Q: What does r2SCAN meta-GGA give for CsSc₄Ir₂Sn₂ intermetallic (#123)?
A: The crystallographic density Dx is 6.27 g cm⁻³, the energy relative to competing phases is 214 meV/atom, the atomisation energy per atom is 4.80 eV per atom and the density of states at the Fermi level is 0.45 per eV per atom.

Task: estimate the r2SCAN+rVV10 result for beta-Sr₂SiO₄.
Answer: crystallographic density Dx 4.60 g cm⁻³, energy relative to competing phases -64 meV/atom and atomisation energy per atom 6.23 eV per atom
When Sr2SiO4 (orthorhombic, Pnma) is measured, the density is 4.5 g/cm³ (298 K).

Q: What does r2SCAN meta-GGA give for Hf₁₂Ti₃₅Be intermetallic (#38)?
A: The crystallographic density Dx is 7.19 g cm⁻³, the energy relative to competing phases is 58 meV/atom, the atomisation energy per atom is 5.05 eV per atom and the density of states at the Fermi level is 0.88 per eV per atom.

Task: estimate the r2SCAN meta-GGA result for HfFeSb (F-43m).
Answer: crystallographic density Dx 10.33 g cm⁻³, energy relative to competing phases 79 meV/atom, atomisation energy per atom 4.88 eV per atom and density of states at the Fermi level 0.39 per eV per atom

Q: What does r2SCAN+rVV10 give for CsGe2SiP3 (C2/m)?
A: The crystallographic density Dx is 3.75 g cm⁻³, the energy relative to competing phases is 36 meV/atom and the atomisation energy per atom is 3.77 eV per atom.

Q: What does r2SCAN meta-GGA give for the rubidium hafnium tantalum nitride RbHf₄Ta₂N₉ (#65)?
A: The crystallographic density Dx is 10.09 g cm⁻³, the energy relative to competing phases is 175 meV/atom, the atomisation energy per atom is 6.73 eV per atom and the density of states at the Fermi level is 0.11 per eV per atom.

Task: estimate the r2SCAN meta-GGA result for KBa₇In₄Nb₄O₂₄ (#215).
Answer: crystallographic density Dx 6.43 g cm⁻³, energy relative to competing phases 24 meV/atom, atomisation energy per atom 5.75 eV per atom and density of states at the Fermi level 0.38 per eV per atom

Q: What does r2SCAN+rVV10 give for Pt3CuAg5 (Cmcm)?
A: The crystallographic density Dx is 14.01 g cm⁻³, the atomisation energy per atom is 4.26 eV per atom and the density of states at the Fermi level is 0.29 per eV per atom.

Task: estimate the r2SCAN meta-GGA result for ZnAlPS (Pna21).
Answer: crystallographic density Dx 3.22 g cm⁻³, energy relative to competing phases 28 meV/atom and atomisation energy per atom 3.69 eV per atom

Task: estimate the r2SCAN meta-GGA result for CeZr2C2N (P4/nmm).
Answer: crystallographic density Dx 7.08 g cm⁻³, energy relative to competing phases 57 meV/atom, atomisation energy per atom 7.07 eV per atom and density of states at the Fermi level 0.40 per eV per atom

Task: estimate the r2SCAN meta-GGA result for the manganese vanadium oxide Mn₃V₃O₈ (#2).
Answer: crystallographic density Dx 4.85 g cm⁻³ and atomisation energy per atom 5.70 eV per atom

Task: estimate the r2SCAN meta-GGA result for ThMgCo₂ intermetallic (#51).
Answer: crystallographic density Dx 8.13 g cm⁻³, energy relative to competing phases 77 meV/atom, atomisation energy per atom 4.30 eV per atom and density of states at the Fermi level 0.97 per eV per atom

Q: What does r2SCAN meta-GGA give for the potassium thallium titanium oxide KTlTiO₃ (#57)?
A: The crystallographic density Dx is 5.72 g cm⁻³, the energy relative to competing phases is 36 meV/atom and the atomisation energy per atom is 5.02 eV per atom.

Task: estimate the r2SCAN meta-GGA result for Lu7Pt16Cu8Al (P4/mmm).
Answer: crystallographic density Dx 16.05 g cm⁻³, energy relative to competing phases 16 meV/atom, atomisation energy per atom 5.77 eV per atom and density of states at the Fermi level 0.15 per eV per atom

Task: estimate the r2SCAN meta-GGA result for KNaAc2N4H4 (Cm).
Answer: crystallographic density Dx 5.42 g cm⁻³, energy relative to competing phases 2 meV/atom and atomisation energy per atom 3.86 eV per atom

Q: What does r2SCAN meta-GGA give for La₂Te₃O₁₂ (#164)?
A: The crystallographic density Dx is 4.92 g cm⁻³, the energy relative to competing phases is -10 meV/atom and the atomisation energy per atom is 4.77 eV per atom.